DFT results

formula  symmetry  method  formation energy [eV atom⁻¹]
ordered RbCuS0.5Te0.5  Amm2, orthorhombic  SCAN  -0.76
MgMnRu4Ga2  Immm  PET-OMat-S (machine-learned potential)  -0.15